DFT results

r2SCAN predicts that a (001) slab of Rh2Zn (space group I4/mmm, No. 139) (10.9 Å film) has a density of electronic states g(E) within roughly 0.2 eV on either side of the Fermi level of 1.651 states/eV per atom.
HSE06 predicts that Rb2LiAlH6 (space group Fm-3m) has a V/N of 13.1 Å³/atom.